DFT results

Zr₃S₂Se₄ in P3̄m1, biaxial ε_∥ = +1%, (0001) plane | r²SCAN+D3(BJ) | E_strain 2.233 meV atom⁻¹ | ⟨σ_∥⟩ (tension positive) 1.432 GPa
Ca₂InNi₂ in Immm | HSE06 | minimum optical phonon frequency ω_min at the Γ point (imaginary modes negative) 99.01 cm⁻¹
CaZn₂In in P4/mmm | r2SCAN (remark: doubtful) | mean Fermi speed 8.652 10⁵ m/s
TiPdGe in F4̄3m, biaxial ε_∥ = +0.75%, (110) plane | r2SCAN | density ρ 7.200 g/cm3 | mean nearest-neighbor separation 2.565 angstrom | min. Pd–1NN distance 2.564 angstrom | d_max from Pd to its first coordination shell 2.578 angstrom | perpendicular strain ε_⊥ along the (110) normal -0.660 %
YZrSn in P4/nmm | WC | computed bandgap 0.00 eV
BaSrZn₂Si₂ in P3̄m1 | r2SCAN | density ρ 4.503 g/cm3 | mean nearest-neighbor separation 2.800 angstrom | lattice parameter a 4.308 angstrom | cell parameter along the c axis 9.450 angstrom | ⟨d⟩ from the Si site to its 3 NNs 2.487 angstrom
Ba₂SrO₃ in Immm | LDA (remark: doubtful) | directionally averaged hole effective mass (harmonic mean) 0.952 mₑ
zinc-blende CdS in F-43m, +2.25% shear strain between [001] and [110] | PBEsol (remark: doubtful) | average high-frequency dielectric constant 6.437 | polarization-averaged long-wavelength refractive index 2.537; vs observed: unstrained CdS (hawleyite, F-43m): refractive index 2.5 (at 589 nm); unstrained CdS (zincblende, F-43m): electronic permittivity 5.27